The band of the Si-H stretch of SiH bonded to four Si (one mode per cell) at the reacting site after the step PH3(g) → PH2* + H* (at an adatom and the nearest rest atom (bare Si and bare Si)) on clean Si(111)-2×2 with adatoms (1.5 nm² cell) was studied in PBEsol (remark: the product may have lower forms), where its mean length of the bonds involved in the stretch equals 1.511 angstrom.
The band of the Hf-O stretch of O bonded to C and Hf (2 modes per cell) at the reacting site after the step O-H* + Hf(OMe)4 → O-Hf(OMe)3* + MeOH on α-cristobalite SiO₂(101) with a single-silanol density of 4.9 nm⁻² (1.6 nm² cell) was studied in rev-vdW-DF2 (remark: the product may have lower forms), where its mean length of the bonds involved in the stretch equals 1.963 angstrom.
Within r2SCAN+rVV10, the band of the antisymmetric Hf-O stretch of O bonded to three Hf (mixed with the skeletal bend at Hf bonded to seven O; antisymmetric Hf-O stretch of O bonded to two Hf; one mode per cell) at the reacting site after the step (O)2HfCl2* + H2O → (O)2HfCl(OH)* + HCl (earlier: HfCl4 binds at O-H and loses Cl as HCl, then the grafted group loses Cl as HCl to another O-H) on hydroxylated monoclinic HfO2(-111), with 2.3 terminal OH and 2.3 bridging OH per nm² (1.3 nm² cell) (remark: the product may have lower forms) is found to have a mean length of the bonds involved in the stretch of 1.951 angstrom, an interatomic force constant along the bond axis, from the Cartesian Hessian of 19.3 eV/Å² and a contribution of the assigned motion to the band of 37 %.
Within rev-vdW-DF2, the band of the symmetric N-H stretch of weakly hydrogen-bonded NH2 bonded to Si (2 modes per cell) at the reacting site after the step N-H* + Si(nPr)Cl3 → N-Si(nPr)Cl2* + HCl on β-Si3N4(0001) with 6.0 NH2 and 6.0 NH per nm² (1.5 nm² cell) (remark: the product may have lower forms) is found to have a mean length of the bonds involved in the stretch of 1.021 angstrom.
Within rev-vdW-DF2, the band of the Al-O stretch of O bonded to two Al and Hf (mixed with the skeletal bend at Al bonded to six O; one mode per cell) at the reacting site after the step HfCl4 → HfCl3* + Cl* on bare α-Al2O3(0001) (1.4 nm² cell) (remark: the product may have lower forms) is found to have a mean length of the bonds involved in the stretch of 1.793 angstrom.
Within rev-vdW-DF2, the band of the Si-H stretch of SiH2 bonded to two Ge (the higher in wavenumber of 2 such; one mode per cell) at the reacting site before the step Cl* + H* → HCl(g) (with both atoms from the first of two neighbouring top atoms that aren't dimerised (SiH-Cl and SiH-H); each site atom also has an outer H) on otherwise H-covered Ge(001)-2×1, with its top layer of Si (2.6 nm² cell) is found to have a mean length of the bonds involved in the stretch of 1.495 angstrom.